{"compound": "Y₂MgPd₃Ge₄", "space_group": "P4̄m2, no. 115", "method": "r2SCAN", "Y-4d N(EF) per eV per Y atom": 0.40, "Pd-4d N(EF) per eV per Pd atom": 0.20, "Ge-4s N(EF) per eV per Ge atom": 0.032, "Ge-4p N(EF) per eV per Ge atom": 0.36}
{"compound": "ScMgAgIn", "space_group": "F4̄3m, no. 216", "method": "r2SCAN", "Sc-3d N(EF) per eV per Sc atom": 0.75, "Ag-4d N(EF) per eV per Ag atom": 0.039, "In-5s N(EF) per eV per In atom": 0.014, "In-5p N(EF) per eV per In atom": 0.28}
{"compound": "Pt5GaBi", "space_group": "P4/mmm", "method": "r2SCAN", "Pt-5d N(EF) per eV per Pt atom": 0.32, "Ga-4s N(EF) per eV per Ga atom": 0.016, "Ga-4p N(EF) per eV per Ga atom": 0.16, "Bi-6s N(EF) per eV per Bi atom": 0.11, "Bi-6p N(EF) per eV per Bi atom": 0.071}
{"compound": "La₈CoCu₂", "space_group": "C2/m, no. 12", "method": "r2SCAN", "La-5d N(EF) per eV per La atom": 0.92, "La-4f N(EF) per eV per La atom": 0.11, "Co-3d N(EF) per eV per Co atom": 0.45, "Cu-3d N(EF) per eV per Cu atom": 0.086}